DFT results

According to r²SCAN, As diffusion in fcc Cu (bulk) (remark: this method missed its lab check) has an E_m of the As–vacancy complex on Cu sites of 0.80 eV.